{"formula": "beta-BiCsS2", "case": "(001) facet, 7.2-Å-thick slab", "xc": "HSE12s", "VBM depth below vacuum [eV]": 4.85}